Calculated properties

Calculations on the strontium aluminum gallium selenide SrAlGaSe4 [Ama2, no. 40] with GGA-PBEsol yield a bulk elastic modulus of 34 GPa. Calculations on ZnMnLa<sub>6</sub>N<sub>2</sub> [I4/mmm] with PBEsol+SOC yield a total magnetic moment per atom of 0.3 μ_B/atom. With HSE06, we obtain for CdYZn4 [P6/mmm] (on the lattice of MgYZn4) a theoretical bandgap energy of 0.0 eV. With vdW-DF-C09, we obtain for HgMgO<sub>2</sub> [R-3m] (ε_[0001] = +2.4%, uniaxial) an E<sub>strained</sub> − E<sub>unstrained</sub> of 8.684 meV atom⁻¹ and a uniaxial tensile stress (negative in compression) of 8.649 GPa.